DFT results

Calculations on Te substituting for S (site 3 of 3) in hexagonal Ga2S3 (space group P61) (1 in 18) with PBEsol yield a substitution energy of 1.05 eV.
Calculations on a Cu atom occupying a Ti lattice site (Cu_Ti) in gamma-titanium monoaluminide (1 in 16) with HSE06 yield a substitution energy of 0.81 eV.
Calculations on Na substituting for Si in Ti3C2Si (space group P63/mmc) (1 in 8) with r2SCAN yield a substitution energy of 2.83 eV.
Calculations on a F atom occupying an O lattice site (F_O) (site 2 of 6) in LaTiNbO6 (space group C2) (1 in 24) with SevenNet-0 (machine-learned potential) yield a substitution energy of -0.42 eV.
Calculations on a Bi atom occupying a Ge lattice site (Bi_Ge) in Ta4AlGe (space group I422) (1 in 4) with PBEsol yield a substitution energy of 3.51 eV.
With MACE-MPA-0 (machine-learned potential), we obtain for Bi substituting for Cu in CuMnBr6 (space group C2/m) (1 in 4) (remark: doubtful: it includes the strain energy of another functional's geometry) a substitution energy of -2.07 eV.
Calculations on Cu substituting for Cd (site 1 of 3) in Cd5S3Se2 (space group C2) (1 in 15) with r2SCAN+D3(BJ) yield a substitution energy of 1.78 eV.
Calculations on a Sn atom occupying an Al lattice site (Sn_Al) (next to 4 As) in ordered Ga0.25Al0.75P0.5As0.5 (space group P-4m2) (1 in 12) with PBEsol yield a substitution energy of 1.61 eV.
Calculations on an Au atom occupying a Pd lattice site (Au_Pd) in ScPtPdNi (space group Pmmm) (1 in 8) with SevenNet-0 (machine-learned potential) yield a substitution energy of 0.32 eV.
With r2SCAN, we obtain for an Au atom occupying a Mg lattice site (Au_Mg) in Rb2MgMnF6 (space group Fm-3m) (1 in 4) a substitution energy of 8.72 eV.
With SCAN+rVV10, we obtain for a Ga atom occupying an Al lattice site (Ga_Al) (next to 2 Co and 6 Ru) in Ru2CoAl3 (space group Fmmm) (1 in 12) (remark: doubtful: it includes the strain energy of another functional's geometry) a substitution energy of 0.94 eV.
Calculations on a Bi atom occupying a Ge lattice site (Bi_Ge) in ordered Mg2IrGe0.5Si0.5 (space group P-6m2) (1 in 4) with HSE06 (remark: doubtful: it includes the strain energy of another functional's geometry) yield a substitution energy of 1.72 eV.
With PET-OMat-S (machine-learned potential), we obtain for a Ge atom occupying a Si lattice site (Ge_Si) (6-fold site) in TiCoSi4 (space group R-3m) (1 in 16) a substitution energy of 0.56 eV.
With TPSS, we obtain for a Hg atom occupying an In lattice site (Hg_In) in a sheet of InSbSe3 (1 in 4) (remark: doubtful: it includes the strain energy of another functional's geometry) a substitution energy of 1.33 eV.
With r2SCAN+rVV10, we obtain for a Pd atom occupying a Mg lattice site (Pd_Mg) (3-fold site) in hexagonal magnesium boronitride (1 in 24) a substitution energy of 3.99 eV.
Calculations on a Zr atom occupying a Ga lattice site (Zr_Ga) in zinc-blende gallium mononitride (1 in 16) with PET-OMat-S (machine-learned potential) yield a substitution energy of -1.29 eV.
Calculations on Mn substituting for Rh in CaAgRhH6 (space group F-43m) (1 in 4) with SCAN (remark: doubtful: it includes the strain energy of another functional's geometry) yield a substitution energy of 2.42 eV.
Calculations on a Te atom occupying a Se lattice site (Te_Se) in Cs2NbSeCl5 (space group I4mm) (1 in 4) with HSE06 (remark: doubtful: it includes the strain energy of another functional's geometry) yield a substitution energy of 0.89 eV.
Calculations on Sn substituting for Pt (site 1 of 2) in Pt2Al (space group Pnma) (1 in 16) with r2SCAN+rVV10 (remark: doubtful: it includes the strain energy of another functional's geometry) yield a substitution energy of 1.23 eV.
Calculations on a Zr atom occupying a Sn lattice site (Zr_Sn) in stannite-type copper zinc tin sulphide (1 in 4) with HSE06 yield a substitution energy of -2.93 eV.
Calculations on Ta substituting for Hf in vacancy-ordered double perovskite Rb2HfCl6 (space group Fm-3m) (1 in 4) with r2SCAN yield a substitution energy of 3.49 eV.
Calculations on Ga substituting for Sn in Cu2HgSnSSe3 (space group Cm) (1 in 4) with LDA (remark: doubtful: it includes the strain energy of another functional's geometry) yield a substitution energy of -0.67 eV.
With vdW-DF2, we obtain for a Sn atom occupying a Ge lattice site (Sn_Ge) in Ti4Co7Ge6 (space group Im-3m) (1 in 12) (remark: doubtful: it includes the strain energy of another functional's geometry) a substitution energy of 1.02 eV.
Calculations on I substituting for Te in InGaSTe (space group P-6m2) (1 in 8) with rVV10 (remark: doubtful) yield a substitution energy of -0.21 eV.